DFT results

With r²SCAN, we obtain for SrRh2P4 in I4/mmm a ħω_p of 4.46 eV, a root-mean-square Fermi velocity of 6.25 ×10⁵ m/s, a resistivity–mean free path product (ρλ) of 16.1 ×10⁻¹⁶ Ω m², a smallest intraband plasma frequency of 3.61 eV, a maximum Drude plasma frequency of 4.82 eV and a ρ × λ (best axis) of 13.7 ×10⁻¹⁶ Ω m².
With r²SCAN, we obtain for tetragonal ordered Y3Mg0.5Zn0.5 in No. 139 a ħω_p of 2.32 eV, a root-mean-square Fermi velocity of 2.65 ×10⁵ m/s, a resistivity–mean free path product (ρλ) of 25.5 ×10⁻¹⁶ Ω m², a smallest intraband plasma frequency of 0.93 eV, a maximum Drude plasma frequency of 2.77 eV and a ρ × λ (best axis) of 18.1 ×10⁻¹⁶ Ω m².
Calculations on Cu6Zn8Ga in R-3 with r²SCAN yield a ħω_p of 6.85 eV, a root-mean-square Fermi velocity of 8.90 ×10⁵ m/s, a resistivity–mean free path product (ρλ) of 10.1 ×10⁻¹⁶ Ω m², a smallest intraband plasma frequency of 6.59 eV, a maximum Drude plasma frequency of 6.98 eV and a ρ × λ (best axis) of 10.0 ×10⁻¹⁶ Ω m².
With r²SCAN, we obtain for orthorhombic CoFe3Ti4 in No. 47 a ħω_p of 4.16 eV, a root-mean-square Fermi velocity of 4.45 ×10⁵ m/s, a resistivity–mean free path product (ρλ) of 13.6 ×10⁻¹⁶ Ω m², a smallest intraband plasma frequency of 3.88 eV, a maximum Drude plasma frequency of 4.44 eV and a ρ × λ (best axis) of 12.2 ×10⁻¹⁶ Ω m².
With r²SCAN, we obtain for Li3PmBi2 in P-3m1 a ħω_p of 0.54 eV, a root-mean-square Fermi velocity of 3.13 ×10⁵ m/s, a resistivity–mean free path product (ρλ) of 576 ×10⁻¹⁶ Ω m², a smallest intraband plasma frequency of 0.43 eV, a maximum Drude plasma frequency of 0.71 eV and a ρ × λ (best axis) of 397 ×10⁻¹⁶ Ω m².
Calculations on rhombohedral C2CrV in No. 166 with r²SCAN yield a ħω_p of 2.67 eV, a root-mean-square Fermi velocity of 2.93 ×10⁵ m/s, a resistivity–mean free path product (ρλ) of 21.5 ×10⁻¹⁶ Ω m², a smallest intraband plasma frequency of 2.51 eV, a maximum Drude plasma frequency of 2.96 eV and a ρ × λ (best axis) of 17.7 ×10⁻¹⁶ Ω m².
Calculations on tetragonal InRh2V in No. 123 with r²SCAN yield a ħω_p of 3.74 eV, a root-mean-square Fermi velocity of 4.04 ×10⁵ m/s, a resistivity–mean free path product (ρλ) of 15.2 ×10⁻¹⁶ Ω m², a smallest intraband plasma frequency of 2.83 eV, a maximum Drude plasma frequency of 5.09 eV and a ρ × λ (best axis) of 8.80 ×10⁻¹⁶ Ω m².
Calculations on rhombohedral B6Rh12Y in No. 166 with r²SCAN yield a ħω_p of 3.11 eV, a root-mean-square Fermi velocity of 2.56 ×10⁵ m/s, a resistivity–mean free path product (ρλ) of 14.2 ×10⁻¹⁶ Ω m², a smallest intraband plasma frequency of 3.02 eV, a maximum Drude plasma frequency of 3.29 eV and a ρ × λ (best axis) of 14.0 ×10⁻¹⁶ Ω m².
With r²SCAN, we obtain for rhombohedral Al3Ho in No. 166 a ħω_p of 3.90 eV, a root-mean-square Fermi velocity of 6.48 ×10⁵ m/s, a resistivity–mean free path product (ρλ) of 22.5 ×10⁻¹⁶ Ω m², a smallest intraband plasma frequency of 3.86 eV, a maximum Drude plasma frequency of 3.99 eV and a ρ × λ (best axis) of 21.6 ×10⁻¹⁶ Ω m².
With r²SCAN, we obtain for tetragonal Ca5Ga in No. 123 a ħω_p of 3.55 eV, a root-mean-square Fermi velocity of 4.51 ×10⁵ m/s, a resistivity–mean free path product (ρλ) of 20.1 ×10⁻¹⁶ Ω m², a smallest intraband plasma frequency of 3.44 eV, a maximum Drude plasma frequency of 3.75 eV and a ρ × λ (best axis) of 17.2 ×10⁻¹⁶ Ω m².
With r²SCAN, we obtain for orthorhombic Pt5Rh6V in No. 65 a ħω_p of 5.31 eV, a root-mean-square Fermi velocity of 3.92 ×10⁵ m/s, a resistivity–mean free path product (ρλ) of 7.55 ×10⁻¹⁶ Ω m², a smallest intraband plasma frequency of 4.79 eV, a maximum Drude plasma frequency of 5.56 eV and a ρ × λ (best axis) of 7.04 ×10⁻¹⁶ Ω m².
Calculations on monoclinic AlPtScSi in No. 12 with r²SCAN yield a ħω_p of 3.36 eV, a root-mean-square Fermi velocity of 5.21 ×10⁵ m/s, a resistivity–mean free path product (ρλ) of 24.6 ×10⁻¹⁶ Ω m², a smallest intraband plasma frequency of 3.03 eV, a maximum Drude plasma frequency of 3.71 eV and a ρ × λ (best axis) of 18.8 ×10⁻¹⁶ Ω m².